crystal  symmetry  system  functional  remark  substitution energy [eV]
Nb5Te4  I4/m  Pb substituting for Nb (12-fold site), 1 in 15  r2SCAN-L  doubtful: it includes the strain energy of another functional's geometry  2.23
Sr3GeO  Imma  Si_{Ge}, 1 in 8  r2SCAN+D3(BJ)  -  0.56
Ti3Nb13  Amm2  Mo_{Ti} (next to 12 Nb and 2 Ti), 1 in 6  r2SCAN  -  -0.38
UO2F2  -  S_{F} in a sheet, 1 in 14  PBEsol  -  5.52
La2PbI2  P-3m1  Y_{La}, 1 in 14  r2SCAN+SOC  doubtful: it includes the strain energy of another functional's geometry  0.37
YScInN3  P2/m  P_{N} (next to 3 In, 1 Sc and 2 Y), 1 in 12  HSE06  -  1.83
ordered Mg0.5Zn0.5S0.5Se0.5  Cm  Al_{Zn} (site 1 of 3), 1 in 9  MS0  doubtful: it includes the strain energy of another functional's geometry  0.96
AgAlO2  Pna21  H substituting for O (2-fold site), 1 in 16  HSE06  -  5.09
MgGa2SnAs4  I-42m  Ge substituting for Ga, 1 in 8  r2SCAN  -  1.39
CuIn2S2Se2  C2  As_{Se}, 1 in 10  N12  doubtful: it includes the strain energy of another functional's geometry  0.95
NaCl-type SnSe  -  Mo_{Sn}, 1 in 16  SCAN+rVV10  doubtful: it includes the strain energy of another functional's geometry  1.84
InHS  P-1  As_{S}, 1 in 8  r2SCAN+D3(BJ)  -  2.18